First-principles data

DFT-PBE gives tetragonal ordered Sr0.5Ca0.5CuO2 [I4/mmm, no. 139] (+1% biaxial strain in the (001) plane, other dimensions held) (remark: doubtful) an average in-plane normal stress (+ tensile, − compressive) of 3.693 GPa.
DFT (LDA) predicts that monoclinic ordered Cd0.625Hg0.375Te [Pm, no. 6] (-3% biaxial strain in the (010) plane) has an average in-plane normal stress (+ tensile, − compressive) of -1.655 GPa.
DFT-PBEsol gives monoclinic CrMoN2 [Cm, no. 8] (-1.2% biaxial strain in the (100) plane) an average in-plane normal stress (+ tensile, − compressive) of -8.859 GPa.
DFT-PBEsol gives monoclinic ordered YTa0.5Nb0.5O4 [C2, no. 5] (+2.4% biaxial strain in the (010) plane, other dimensions held) an average in-plane normal stress (+ tensile, − compressive) of 8.988 GPa.
DFT (LDA) predicts that Co3Pt2Ni3 [P-4m2] (+1.6% biaxial strain in the (001) plane) (remark: doubtful) has an average in-plane normal stress (+ tensile, − compressive) of 4.330 GPa.
DFT-PBEsol predicts that monoclinic Sn2Sb2Se5 [Cm, no. 8] (+2.4% biaxial strain in the (001) plane) has an average in-plane normal stress (+ tensile, − compressive) of 2.085 GPa.
DFT-PBE predicts that rhombohedral Li2GeTeO6 [R3, no. 146] (-1% biaxial strain in the (11-20) plane) has an average in-plane normal stress (+ tensile, − compressive) of -3.341 GPa.
DFT-PBEsol predicts that rhombohedral ordered Sc0.5In0.5N [R-3m, no. 166] (+3% biaxial strain in the (11-20) plane) has an average in-plane normal stress (+ tensile, − compressive) of 11.24 GPa.
DFT-PBEsol predicts that tetragonal ordered Hf0.5Ti0.5O2 [P-42_1m, no. 113] (+2.4% biaxial strain in the (001) plane, other dimensions held) has an average in-plane normal stress (+ tensile, − compressive) of 9.285 GPa.
DFT-PBEsol predicts that monoclinic ordered Ge1.5Si1.5N4 [Pm, no. 6] (+2% biaxial strain in the (010) plane) has an average in-plane normal stress (+ tensile, − compressive) of 9.027 GPa.
DFT-PBEsol predicts that trigonal Ba2TiVS6 [P-3m1, no. 164] (+2.25% biaxial strain in the (0001) plane) has an average in-plane normal stress (+ tensile, − compressive) of 2.384 GPa.
DFT-r2SCAN predicts that tetragonal ordered W0.75Mo0.25O3 [P4/mmm, no. 123] (+2.4% biaxial strain in the (110) plane) has an average in-plane normal stress (+ tensile, − compressive) of 9.991 GPa.
DFT-r2SCAN predicts that Hf2ZrTiO8 [P-42m] (-1.2% biaxial strain in the (001) plane) has an average in-plane normal stress (+ tensile, − compressive) of -5.925 GPa.
DFT-PBEsol gives rhombohedral La2FeAlO6 [R-3, no. 148] (-0.8% biaxial strain in the (0001) plane) an average in-plane normal stress (+ tensile, − compressive) of -2.957 GPa.
DFT-PBE gives BeZnO2 [Pmn21] (-2% biaxial strain in the (001) plane) an average in-plane normal stress (+ tensile, − compressive) of -6.917 GPa.
DFT-PBE predicts that hexagonal TiCoGe [P-62m, no. 189] (-1.2% biaxial strain in the (11-20) plane) (remark: doubtful) has an average in-plane normal stress (+ tensile, − compressive) of -3.421 GPa.
DFT-PBE gives trigonal PbCd5Se6 [P3m1, no. 156] (+2.4% biaxial strain in the (0001) plane, other dimensions held) an average in-plane normal stress (+ tensile, − compressive) of 1.991 GPa.
DFT-PBE predicts that orthorhombic AuCuSn8 [C222, no. 21] (-0.5% biaxial strain in the (001) plane) (remark: doubtful) has an average in-plane normal stress (+ tensile, − compressive) of -0.565 GPa.
rev-vdW-DF2 predicts that trigonal Ge2SbGaTe5 [P3m1, no. 156] (-1.6% biaxial strain in the (0001) plane) has an average in-plane normal stress (+ tensile, − compressive) of -1.177 GPa.
DFT-PBEsol gives orthorhombic SnSb [Pmna, no. 53] (-2% biaxial strain in the (001) plane) an average in-plane normal stress (+ tensile, − compressive) of -1.643 GPa.
DFT-PBE predicts that tetragonal SbTe4 [P4/mcc, no. 124] (-1.5% biaxial strain in the (001) plane) has an average in-plane normal stress (+ tensile, − compressive) of -1.310 GPa.
DFT-PBE gives cubic Hf4Co7Ge6 [Im-3m, no. 229] (+1.5% biaxial strain in the (110) plane, other dimensions held) (remark: doubtful) an average in-plane normal stress (+ tensile, − compressive) of 5.938 GPa.
DFT (LDA) gives In5AlAs6 [P3m1] (-2.25% biaxial strain in the (0001) plane) an average in-plane normal stress (+ tensile, − compressive) of -3.062 GPa.
DFT-r2SCAN predicts that GaAlSb2 [C2/m] (-2% biaxial strain in the (001) plane) has an average in-plane normal stress (+ tensile, − compressive) of -1.906 GPa.